DFT results

MACE-MPA-0 (machine-learned potential) gives Ti$_3$Al$_5$ in Fmm2 a lowest optical phonon at the zone centre (negative if imaginary) of 124.2 cm⁻¹.

HSE06+BSE gives ZrGeO$_4$ in I4$_1$/amd (-0.5% isotropic strain within the (001) plane) a refractive index at 589 nm with excitons of 2.102.

GLLB-SC predicts that PbZnSSe in P6$_3$mc has a hole mass (harmonic mean over directions) of 0.680 m_e.

HSE06+D3(BJ) gives WReS$_3$Te in P3m1 a volume of 18 Å³ per atom.